Computed values

Ti$_{2}$GeN (#194) by r²SCAN → reflectance (450 nm) 50 %, reflectance (550 nm) 55 %, reflectance (633 nm) 52 %, reflectance (650 nm) 52 %
YBaS$_{2}$ (#166) by r2SCAN+rVV10 → reflectance (450 nm) 6 %, reflectance (550 nm) 3 %, reflectance (633 nm) 44 %, reflectance (650 nm) 54 %
Ni$_{5}$SrB$_{2}$ (#71) by r²SCAN → reflectance (450 nm) 55 %, reflectance (550 nm) 59 %, reflectance (633 nm) 62 %, reflectance (650 nm) 62 %
Mg$_{5}$La (#65) by r²SCAN → reflectance (450 nm) 65 %, reflectance (550 nm) 71 %, reflectance (633 nm) 72 %, reflectance (650 nm) 71 %
Sr3Ag4Ga2 (C2/m) by r²SCAN → reflectance (450 nm) 63 %, reflectance (550 nm) 63 %, reflectance (633 nm) 63 %, reflectance (650 nm) 64 %
CaF2-type CoSi$_{2}$ by r²SCAN → reflectance (450 nm) 33 %, reflectance (550 nm) 25 %, reflectance (633 nm) 24 %, reflectance (650 nm) 29 %
Zn$_{5}$Au$_{5}$Ag$_{2}$ (#12) by r²SCAN → reflectance (450 nm) 70 %, reflectance (550 nm) 73 %, reflectance (633 nm) 78 %, reflectance (650 nm) 79 %
orthorhombic SmIr₂B₂ (samarium iridium boride) (Fddd) by r²SCAN → reflectance (450 nm) 41 %, reflectance (550 nm) 37 %, reflectance (633 nm) 36 %, reflectance (650 nm) 36 %